Pd4Pt2Ge3 [Amm2]; PET-OMat-S (machine-learned potential) (remark: doubtful: the cell and its end members may not have kept one structure); Pt2Ge–Pd2Ge mixing energy (P-62m endmembers as reference): -33.60 meV atom⁻¹